Simulation summary

Crystal	Symmetry	Theory	Remark	Formation enthalpy [eV/atom]
TlInSe	C2/m	hybrid DFT (HSE06)	doubtful: it includes the strain energy of another functional's geometry	-0.38